DFT results

Q: What does r²SCAN give for Ni1 Sb2 Zn1 (P3̄m1) (in the AuNiSb₂ lattice)?
A: The (ρλ)_ab is 14.74 10⁻¹⁶ Ω m² and the bulk resistivity × MFP, c direction is 14.35 10⁻¹⁶ Ω m².